First-principles data

formula & symmetry & method & remark & result \\
\hline
MgAuZn$_{3}$ intermetallic & P2$_{1}$/m, monoclinic & r2SCAN & - & reflectance (450 nm) 73 %; reflectance (550 nm) 78 %; reflectance (633 nm) 77 %; reflectance (650 nm) 77 % \\
Ta$_{7}$Nb$_{2}$Pd intermetallic & P$\bar{1}$, triclinic & r2SCAN & - & shear modulus 59.5 GPa; Young's modulus 162 GPa; Poisson ratio 0.36; density 14.7 g/cm³; hydrostatic bulk modulus 196 GPa; universal anisotropy index 0.07 \\
LiPu$_{2}$Br$_{6}$ (lithium plutonium bromide) & P$\bar{3}$1m, trigonal & r²SCAN+rVV10 & - & spin polarisation of current 100 % \\
Pd5Te6 & C2/m & r2SCAN & - & plasma frequency 4.20 eV; rms Fermi velocity 5.05 ×10⁵ m/s; resistivity times mean free path 15.5 ×10⁻¹⁶ Ω m²; lowest plasma frequency 4.03 eV; highest plasma frequency 4.37 eV; resistivity times mean free path along best axis 14.3 ×10⁻¹⁶ Ω m² \\
Y6Au2Al & Immm & r2SCAN & - & reflectance (450 nm) 49 %; reflectance (550 nm) 54 %; reflectance (633 nm) 57 %; reflectance (650 nm) 58 % \\
Y5RuIn4 & P4/mmm & r2SCAN & - & calculated band gap 0.00 eV \\
InZr$_{4}$S$_{8}$ (indium zirconium sulfide) & R$\bar{3}$m, rhombohedral & r²SCAN+rVV10 & - & interband ε2 (3 eV) 8.1; interband ε2 (5 eV) 5.1 \\
YHfAu$_{6}$ intermetallic & Pmm2, orthorhombic & r2SCAN & - & elastic constant (C11) 219 GPa; elastic constant (C12) 101 GPa; elastic constant (C13) 102 GPa; elastic constant (C22) 161 GPa; elastic constant (C23) 119 GPa; elastic constant (C33) 226 GPa \\
Sr2Pt4InSn3 & P-4m2 & r2SCAN & - & field gradient Vzz (Sr) 1.26 ×10²¹ V/m²; field gradient's asymmetry (Sr) 0.15; quadrupole coupling size (Sr) 9.31 MHz; highest NQR line (Sr) 1.55 MHz; field gradient Vzz (In) -1.89 ×10²¹ V/m²; field gradient's asymmetry (In) 0.00 \\
RaFeO2Br & Cmcm & r²SCAN+U & - & magnetic moment 0.00 μB/atom \\
LaFeRhGe$_{2}$ (lanthanum iron rhodium germanide) & I$\bar{4}$m2, tetragonal & r2SCAN & - & nearest neighbours (Fe–Ge) 2.47 Å; nearest neighbours (Rh–Ge) 2.47 Å; nearest neighbours (La–Ge) 3.25 Å \\
Hf$_{2}$Fe$_{2}$CoRhAl$_{2}$ & P$\bar{4}$m2, tetragonal & r2SCAN & - & elastic constant (C11) 364 GPa; elastic constant (C12) 112 GPa; elastic constant (C13) 112 GPa; elastic constant (C33) 366 GPa; elastic constant (C44) 125 GPa; elastic constant (C66) 127 GPa \\
Ca2InTaO6 & P21/c & r2SCAN & - & calculated least direct gap with spin-orbit coupling 4.76 eV \\
Zr$_{6}$IrC$_{4}$ (zirconium iridium carbide) & Cmcm, orthorhombic & r2SCAN & - & electrons per atom (filled shells, Zr 4d) 2.8; electrons per atom (filled shells, Ir 5d) 8.0; band centre from the Fermi level (filled shells, Ir 5d) -3.00 eV; electrons per atom (filled shells, C 2p) 3.3; band centre from the Fermi level (filled shells, C 2p) -2.67 eV \\
γ-CuTi-type ZrAg & - & r2SCAN & - & colour CIELAB (L*) 80; colour CIELAB (a*) 3; colour CIELAB (b*) -7; colour CIELAB (C*) 8 \\
Sc$_{3}$IrZn$_{3}$Ge$_{2}$ (scandium iridium zinc germanide) & P$\bar{6}$2m, hexagonal & r2SCAN & - & interband ε2 (3 eV) 17; interband ε2 (5 eV) 8.6 \\
K$_{2}$BeSe$_{2}$ (potassium beryllium selenide) & Ibam, orthorhombic & r²SCAN+rVV10 & - & electron mass (along a) 0.28 m_e; electron mass (along b) 0.29 m_e; electron mass (along c) 0.31 m_e \\
Y$_{2}$Pd$_{6}$P$_{3}$ (yttrium palladium phosphide) & P$\bar{6}$2m, hexagonal & r2SCAN & - & states at the Fermi level 0.40 per eV per atom \\
LaYMg$_{6}$ intermetallic & R$\bar{3}$m, rhombohedral & r2SCAN & - & plasma frequency 3.85 eV; rms Fermi velocity 5.63 ×10⁵ m/s; resistivity times mean free path 19.3 ×10⁻¹⁶ Ω m²; lowest plasma frequency 3.75 eV; highest plasma frequency 4.04 eV; resistivity times mean free path along best axis 17.6 ×10⁻¹⁶ Ω m² \\
V$_{6}$NiGa intermetallic & Pm$\bar{3}$, cubic & r2SCAN & metallic, and in good metals electrons carry most of the heat & bulk over shear modulus 2.11; longitudinal sound speed 6.75 km/s; transverse sound speed 3.64 km/s; mean sound speed 4.06 km/s; Debye temperature 515 K; minimum lattice thermal conductivity 1.4 W/(m K) \\
Cu$_{2}$ZnSnSeS$_{3}$ & P1, triclinic & HSE06 & - & calculated band gap 1.16 eV \\
CaCr$_{3}$O(PO$_{4}$)$_{3}$ & P2$_{1}$/m, monoclinic & HSE06 & - & calculated least direct gap 2.97 eV \\
CrGaAl intermetallic & P4$_{2}$/mmc, tetragonal & r2SCAN & - & permittivity at 633 nm (ε1) 20; permittivity at 633 nm (ε2) 13 \\
Sc$_{2}$NiIr$_{5}$B$_{2}$ (scandium nickel iridium boride) & P4/mbm, tetragonal & r2SCAN & - & magnetic moment 0.00 μB/atom \\